First-principles data

At the r2SCAN ΔSCF energy and orbital transition dipole, with a fixed refractive index level, hBN with C on B(-1,0) B(1,1) N(0,0) N(1,0) and O on N(0,-1) and Be on B(0,-1) at (−1, −1)% strain shows a radiative decay time of 5.86 ns.

At the ΔSCF r2SCAN with transition dipole from the orbitals level, the NV⁻ center in 3C-SiC with three Ge cap atoms under (−2, −2, +0.5)% strain shows a radiative decay time of 41.0 ns.

According to ΔSCF r2SCAN with transition dipole from the orbitals, the negative NV centre in a diamond crystal under (−0.25, −0.25, 0) percent strain has a radiative decay time of 20.1 ns.